Computed values

With DFT-HSE06, we obtain for a (10-14) slab of rhombohedral As2 S1 Te2 (R-3m) (top layer As, then Te, from the bulk band edges) an electron affinity χ of 4.20 eV.